optB88-vdW gives hexagonal NbWS2Te2 [P-6m2, hexagonal] a N(E) within ~0.4 eV of EF of 0.530 states/eV per atom.
WC gives a Pb-for-Nb substitution (site 1 of 2) in monoclinic Ta2Nb4CN2 [C2, monoclinic] (25% Pb) a N(E) within ~0.4 eV of EF of 0.474 states/eV per atom.
DFT (r2SCAN) gives cubic Ag3AsS4 [P-43m, cubic] (remark: doubtful) a N(E) within ~0.4 eV of EF of 0.094 states/eV per atom.
DFT (PBE) predicts that C substituting for N in TiMoN2 [P-3m1] (1 in 18) has a N(E) within ~0.4 eV of EF of 0.390 states/eV per atom.